The (10-11) surface of Cu2GaAlO4 (space group P-3m1) (ending in half a plane of Ga over O) was studied in DFT-r2SCAN, where its mean in-plane tensile surface stress equals 0.6 N/m.

A carbon atom occupying an arsenic lattice site in chalcopyrite CdGeAs2 was studied in DFT-HSE06, where its acceptor ionization energy (-1/0) equals 0.01 eV and its (-1/0) defect level below the bottom of the conduction band equals 0.51 eV.